Li2AgNiO3 (lithium silver nickel oxide) (Pm) by PBE+U → magnetization M 0.21 μ_B/atom